Calculated properties

## CeRu2Ge2 (I4/mmm), neutral Ce vacancy, 25-atom cell, from the pure elements
MACE-MPA-0 (machine-learned potential) results
E$_{f}$: 4.2 eV

## TiF (#166), freestanding sheet, 2L
r²SCAN results
near-Fermi-level density of states (DOS, window half-width ≈ 0.2 eV): 0.326 states/eV per atom

## TlK$_{2}$Br$_{3}$ (#71)
GGA-PBEsol results
formation energy per atom: -1.5 eV/atom

## ScCu6Si2 (P4/mmm), neutral Si-on-Cu antisite (12-fold site), 36-atom cell
r²SCAN results
mean outward relaxation of the nearest neighbours around the defect: -0.015 Å
largest displacement of a host atom: 0.035 Å

## CoCs$_{2}$Se$_{2}$F (#164)
r²SCAN results
remark: doubtful
harmonic mean of the directional hole effective masses: 1.366 mₑ

## ordered Sn$_{0.5}$Ge$_{0.5}$S$_{0.5}$Se$_{1.5}$ (#156)
r2SCAN+D3(BJ) results
unit cell dimension a: 3.670 Å
c-axis lattice parameter: 24.41 Å

## WTi$_{5}$Ge$_{2}$Si$_{2}$ (#65), (010) slab, d$_{slab}$ = 8.7 Å
r²SCAN results
average nearest-neighbour interatomic distance: 2.604 Å
vertical distance between the film's topmost and bottommost nuclei: 6.905 Å
shortest interatomic contact: 2.562 Å

## Co3Al (I4/mmm)
GGA-PBEsol results
density ρ: 7.706 g cm⁻³
average nearest-neighbour interatomic distance: 2.425 Å
average distance between Co and its 8 nearest neighbours: 2.425 Å

## Al$_{3}$B$_{3}$As$_{4}$Sb$_{2}$ (#156), Zn atom occupying an Al lattice site (ZnAl) (site 3 of 3), with 16.7% zinc
GGA-PBEsol results
remark: doubtful
total spin moment per cell: 0.100 Bohr magnetons
largest atomic spin magnetic moment: 0.029 Bohr magnetons

## gamma′-Co$_{3}$Ta, Pb atom occupying a Ta lattice site (PbTa), 1 out of 8
LDA results
near-Fermi-level density of states (DOS, window half-width ≈ 0.4 eV): 1.257 states/eV per atom

## InGa3Al2P6 (C2)
r²SCAN results
harmonic mean of the directional hole effective masses: 0.272 mₑ

## Bi2Te3-type In$_{2}$Te$_{3}$, Re atom occupying an In lattice site (ReIn), 1 out of 14
rVV10 results
near-Fermi-level density of states (DOS, window half-width ≈ 0.4 eV): 0.459 states/eV per atom

## CuAl2Se4 (P-42m), Sb substituting for Se, 1 in 16
r2SCAN-L results
near-Fermi-level density of states (DOS, window half-width ≈ 0.4 eV): 0.494 states/eV per atom

## W$_{2}$Ba$_{3}$O$_{9}$ (#167), Rb atom occupying a Ba lattice site (RbBa), 1 out of 6
r2SCAN+D3(BJ)-ATM results
total spin moment per cell: 1 Bohr magnetons
largest atomic spin magnetic moment: 0.728 Bohr magnetons

## 9R-BaGeO$_{3}$
r²SCAN results
calculated energy gap: 2.6 eV

## BiLaO$_{2}$Se (#11)
LAK results
m$_{e}$*: 0.83 mₑ

## ZnIr$_{6}$Ti$_{5}$ (#71)
r²SCAN results
near-Fermi-level density of states (DOS, window half-width ≈ 0.4 eV): 0.625 states/eV per atom

## ordered Hg$_{0.5}$Zn$_{0.5}$Se$_{0.5}$Te$_{0.5}$ (#115), Li atom occupying a Zn lattice site (LiZn) (next to 4 Se), 1 out of 8
r2SCAN+D3(BJ)-ATM results
substitutional energy: -0.5 eV

## SnZrTe$_{4}$ (#74), neutral missing Te atom (VTe) (next to 2 Sn and 1 Zr), 24-atom host supercell
r²SCAN results
mean outward relaxation of the nearest neighbours around the defect: 0.305 Å
largest displacement of a host atom: 0.462 Å

## BiPd$_{8}$Pt$_{2}$ (#12), (100) slab, d$_{slab}$ = 6.9 Å
r²SCAN results
calculated energy gap: 0.0 eV

## Zn$_{8}$Cu$_{4}$Ag (#12), In atom occupying a Zn lattice site (InZn) (12-fold site), 1 out of 16
BEEF-vdW results
remark: doubtful: it includes the strain energy of another functional's geometry
substitutional energy: 0.5 eV

## Au$_{4}$NiY$_{5}$ (#123), (110) slab, d$_{slab}$ = 5.0 Å
HISS results
WF: 3.3 eV

## PdAuAg (C2), (100) surface, 4.6 Å film
r²SCAN results
average nearest-neighbour interatomic distance: 2.783 Å
vertical distance between the film's topmost and bottommost nuclei: 2.509 Å
shortest interatomic contact: 2.716 Å

## Ge$_{10}$Si$_{5}$C (#6), neutral missing Ge atom (VGe) (site 6 of 10), 64-atom host supercell, chemical potentials taken from the elemental phases
OFR2 results
remark: doubtful: it includes the strain energy of another functional's geometry
E$_{f}$: 2.2 eV

## TaO$_{2}$I (#63), freestanding sheet, 2L
HSE12s results
calculated energy gap: 1.5 eV

## Zn$_{4}$Mg$_{2}$Se$_{3}$Te$_{3}$ (#8), Bi atom occupying a Te lattice site (BiTe) (next to 4 Zn), 1 out of 9
r2SCAN+SOC results
remark: doubtful
substitutional energy: 2.0 eV

## Zn$_{7}$NiY$_{2}$ (#115), neutral missing Zn atom (VZn) (site 5 of 5), 30-atom host supercell
LDA results
near-Fermi-level density of states (DOS, window half-width ≈ 0.4 eV): 0.611 states/eV per atom

## CoCu$_{2}$Br$_{4}$ (#121)
HSE results
formation energy per atom: -0.8 eV/atom

## In$_{2}$Ni$_{2}$Mg$_{3}$ (#166)
r²SCAN results
volume per atom: 18 A^3/atom

## V4Ni2P3 (Amm2), (010) surface, 15.7 Å film
GGA-PBEsol results
near-Fermi-level density of states (DOS, window half-width ≈ 0.2 eV): 0.856 states/eV per atom

## Janus SnSSe (P3m1), sheet, 1 layer
HSE06@PBE results
remark: doubtful
electron affinity (EA): 5.1 eV

## chalcopyrite AgGaSe2 (I-42d), Ru substituting for Ga, 1 in 10
PBEsol+DMFT results
highest long-lived on-site d-electron moment in the paramagnetic (PM) phase: 0.792 Bohr magnetons
highest instantaneous on-site magnetic moment of the d electrons: 1.578 Bohr magnetons